HSE06 (relaxed in HSE06) run on molecular O2 at an interstitial site in a-In-Zn-O (In:Zn atomic ratio 1:1), at a site beside a void where it rests at charge 0 as a triplet O2 molecule, with O bonded to Zn at 2.39 Å, and O bonded to Zn at 2.46 Å (remark: a learned potential made the glass; not checked against measurements, and a related check on crystals missed; one site in one model; includes a lasting rearrangement of the glass) finished: (2−/0) transition level below the conduction band = 0.50 eV, (2−/1−) double acceptor level below the conduction band = 0.36 eV